Calculated properties

Cs$_4$BeAs$_2$ in R-3m, #166; DFT (LDA); V/N 39.0 Å³/atom